Computed values

Calculations on randomly distributed Ar_Ru substitutional defects in RuAl (#221) (6.1 per 100 lattice sites, or 12% of the Ru sites) with DFT (PBEsol) (remark: many defects may have changed form on relaxing) yield a smallest nearest-neighbour separation between argon atoms of 2.66 angstrom, a shortest Ar–Ru distance of 2.43 angstrom, a shortest Ar–Al distance of 2.39 angstrom, a smallest nearest-neighbour separation between ruthenium atoms of 2.66 angstrom, a shortest Ru–Al distance of 2.35 angstrom and a smallest nearest-neighbour separation between aluminum atoms of 2.53 angstrom.